DFT results

PW91 predicts that a sheet of HfSeS [Cm] (2 layers) (remark: doubtful) has an electron affinity χ of 5.12 eV.

RPBE predicts that a two-dimensional structure of WS2 has an electron affinity χ of 3.77 eV.